According to r²SCAN+rVV10, C10H23N2O2PS2 (P-1) has a formation energy from the elements of -0.3 eV atom⁻¹.

According to r2SCAN, Ga5La3SiO14 (P3) has an elastic modulus c15 of -5.7 GPa.

At the r2SCAN level, ZnPd2Ca (R-3m) shows an atomic volume of 20 Å3/atom.

According to r2SCAN, Ni8In2Sb (C2/m) has a 400–700 nm absorption cross section per volume of a sphere in water in the small-particle limit of 23 μm²/μm³ and a 700–1350 nm absorption cross section per volume of a sphere in water in the small-particle limit of 5.5 μm²/μm³.

At the HSE06 level, Na2W2O7 (Cmc21) shows a calculated Eg^dir of 3.85 eV, a calculated band gap with SOC of 3.53 eV and a calculated minimum direct band gap with spin-orbit coupling of 3.80 eV.

According to r2SCAN, Ti4CuSnC2 (P-6m2) has a product of resistivity and electron mean free path along the least favourable axis of 26.4 ×10⁻¹⁶ Ω m² and a transport spin polarisation of 2 %.

According to r2SCAN, PdRhSr2N (P4/mmm) has a compression modulus of 75 GPa.

According to r2SCAN, IrSi3As2 (P1) has a me* of 0.30 m0.

According to r2SCAN, AuPtSr5 (P21/m) has an elastic modulus c46 of -4.1 GPa.

According to r2SCAN, La2Si3O9 (C2/m) has a shortest Si–O bond length of 1.59 angstrom and a shortest La–O bond length of 2.38 angstrom.

According to r²SCAN+rVV10, C6H9NO6 (Cc) has a compression modulus of 22 GPa.

At the r2SCAN level, Rb2NaCo(CN)6 (P21/c) shows a formation energy from the elements of -0.2 eV atom⁻¹.

At the HSE06 level, PbGeI4 (C2/m) shows a calculated band gap Eg of 2.7 eV.

According to r2SCAN, PdRh2Y5 (I4/mcm) has a product of resistivity and electron mean free path along the least favourable axis of 31.3 ×10⁻¹⁶ Ω m² and a transport spin polarisation of 12 %.

According to r2SCAN, Y2AgSe (Cmcm) (remark: metallic, and in good metals electrons carry most of the heat) has a B/G of 2.32, a P-wave velocity VP of 4.40 km s⁻¹, a transverse sound velocity of 2.30 km s⁻¹, a Debye-averaged speed of sound of 2.57 km s⁻¹, a θD of 264 K and a minimum lattice thermal conductivity κ_min of 0.59 W/mK.

At the r2SCAN level, Y6SiAs2Se3 (C2/m) shows a Fermi-level density of states of 0.28 per eV per atom.

At the r²SCAN shifted to the HSE06 gap level, V4SrNa2O12 (P4/nbm) shows a long-wavelength limit of the optical refractive index n∞ of 1.92, an optical dielectric constant of 3.68, an index of refraction at 589 nm of 1.97, a birefringence in the long-wavelength limit of 0.017, a Δn(589 nm) of 0.010 and an Abbe number Vd of 23.

According to r²SCAN+rVV10, CsNi2Se3 (P-3m1) has a me* of 0.64 m0.

According to r2SCAN, Sc8P3NS3 (R-3m) has an atomic volume of 18 Å3/atom.

At the r²SCAN+rVV10 level, Tm2TbCs3Te6 (C2/m) shows a me*[010] of 0.39 m0, a me* along a of 0.40 m0 and a me* (⊥ ab) of 0.58 m0.

At the r2SCAN level, CuPt3La2P4 (P-4m2) shows an EFG tensor eigenvalue Vzz for La of 2.79 ×10²¹ V/m², an electric field gradient asymmetry η at the lanthanum nucleus of 0.49, an absolute value of the nuclear quadrupole coupling constant of lanthanum of 13.9 MHz, a frequency of the uppermost La NQR line of 2.90 MHz, an EFG tensor eigenvalue Vzz for Cu of 0.48 ×10²¹ V/m² and an electric field gradient asymmetry η at the copper nucleus of 0.00.

According to r2SCAN, AlAu4Mg2Y (R-3m) has an unscreened Drude plasma energy of 5.73 eV, an unscreened plasma energy (minimum over polarisation directions) of 5.61 eV, a lowest plasmon excitation energy of 11.95 eV, a plasmonic FOM (−Re ε/Im ε) at 633 nm of 0.66, an absorptance averaged over the solar spectrum in the opaque limit of 28 % and a T_vis of a 10 nm film of 24 %.

At the HSE06 level, SbPS (P1) shows a calculated Eg^dir of 1.83 eV, a calculated band gap with SOC of 1.46 eV and a calculated minimum direct band gap with spin-orbit coupling of 1.74 eV.

According to r2SCAN, Ga3Ir4Ti (Pmma) has a plasma energy of 3.08 eV, a root-mean-square Fermi velocity of 3.34 ×10⁵ m/s, a product of electrical resistivity ρ and carrier mean free path λ of 22.4 ×10⁻¹⁶ Ω m², a lowest plasma frequency ωp of 1.43 eV, a ħω_p (max) of 3.81 eV and a resistivity–mean free path product along the best axis of 14.3 ×10⁻¹⁶ Ω m².

At the r2SCAN level, IrK3F7 (Cm) shows a K 3p PDOS per atom integrated over occupied states of 6.0, a normalized first moment of the occupied K 3p projected density of states about the VBM of -11.96 eV, an Ir 5d PDOS per atom integrated over occupied states of 6.4, a normalized first moment of the occupied Ir 5d projected density of states about the VBM of -3.23 eV, a F 2p PDOS per atom integrated over occupied states of 5.6 and a normalized first moment of the occupied F 2p projected density of states about the VBM of -4.03 eV.

According to r2SCAN, PdCaAs (P63/mmc) has an EFG tensor eigenvalue Vzz for Ca of -0.40 ×10²¹ V/m², an electric field gradient asymmetry η at the calcium nucleus of 0.00, an absolute value of the nuclear quadrupole coupling constant of calcium of 0.392 MHz, a frequency of the uppermost Ca NQR line of 0.084 MHz, an EFG tensor eigenvalue Vzz for As of -7.07 ×10²¹ V/m² and an electric field gradient asymmetry η at the arsenic nucleus of 0.00.

According to r2SCAN, Al6NbTi5 (Immm) has a net magnetic moment μ of 0.0 μB per atom.

At the r2SCAN level, TaMnGe (P-62m) shows a net magnetic moment μ of 0.3 μB per atom.

According to r2SCAN, HfFeRuSi (F-43m) has an E_hull of 198 meV atom⁻¹, a cohesive energy (E_coh) of 6.04 eV atom⁻¹, a crystal density of 11.07 g/cc and a SOC-corrected formation energy of -0.552 eV atom⁻¹.

According to r2SCAN, Pu2CuAgO8 (P-1) has a shortest Pu–O bond length of 1.87 angstrom, a shortest Cu–O bond length of 1.92 angstrom and a shortest Ag–O bond length of 2.03 angstrom.

At the r2SCAN level, Ba2Pd4GeAs3 (P-4m2) shows a reflectance at a wavelength of 450 nm of 23 %, a reflectance at a wavelength of 550 nm of 54 %, a reflectance at a wavelength of 633 nm of 60 % and a reflectance at a wavelength of 650 nm of 61 %.

At the r²SCAN+rVV10 level, C10H22Cl4N2Pt (P21/c) shows an average N Bader charge of -1.10 e, an average H Bader charge of 0.12 e, an average Pt Bader charge of 0.56 e, an average C Bader charge of 0.12 e and an average Cl Bader charge of -0.54 e.